Computed values

ωB97M-V/SMD//B3LYP-D4 with no outer waters run on aqueous [Ta(C6H10NO4)(OH)2(H2O)], distorted pentagonal bipyramidal, singlet, ligand bound by 2 alcohol O, 1 amine N and 1 carboxyl O; ligand, in any protonation state: bicinate finished: IAO net charge q(Ta) = 1.92 e, intrinsic atomic orbital charge on the bicinate ligand = -1.25 e, average intrinsic atomic orbital (IAO) charge per OH ligand = -0.43 e, IAO fragment charge of coordinated H2O = 0.19 e, IAO partial charge of the most positively charged hydrogen atom = 0.439 e